* elementary step N2O* + * → NO* + N* on Ru(0001): r2SCAN+rVV10//rev-vdW-DF2 (remark: not checked against measurements) ΔEr (each adsorbed species calculated separately) -2.24 eV
* elementary step N(CH3)2* + * → CH3NCH2* + H* on Mo(110): optB88-vdW//rev-vdW-DF2 (remark: not checked against measurements) ΔEr (each adsorbed species calculated separately) -0.70 eV